Computed values

Task: estimate the r²SCAN result for V_Ga at the Sb core of the 30° Shockley partial dislocation in GaSb in F-43m (Burgers vector 1/6⟨112⟩, line along ⟨110⟩, glide plane (111), core structure: glide set, with its core atoms paired along the line, one defect per 17.3 Å of line).
Answer: distance of its best site from the core's centre (charge -2) 2.4 Å and excess Voronoi volume of its best site in the clean core (charge -2) 7.0 %